DFT results

[rev-vdW-DF2] the reaction Al(CH3)2Cl* + ZrBr4* → Al(CH3)2BrCl* + ZrBr3* on Al-terminated D023-ZrAl3(110) (remark: the saddle is only one stage's, and another may be higher; a much lower path may exist; DFT didn't follow the whole path): Zr-Br distance in the transition state (breaking bond) = 2.71 Å, Al-Br distance in the transition state (forming bond) = 3.14 Å, magnitude of the transition state's imaginary frequency (rigid slab) = 143 cm-1, net Bader charge on the adsorbate in the transition state = -1.26 e, zero-point correction to the forward barrier = 0.01 eV